Simulation summary

Crystal	System	Functional	Si–In distance for the bond formed in the reaction, in the product [Å]	Si–Sb distance for the bond formed in the reaction, in the product [Å]
clean InSb(110)	reaction Si2H6(g) → SiH3* + SiH3* (dissociative adsorption; SiH3 goes to the In atom and SiH3 to the Sb atom) at two bonded surface atoms (bare In and bare Sb), 1.80 nm² cell	r2SCAN+rVV10	2.59	2.55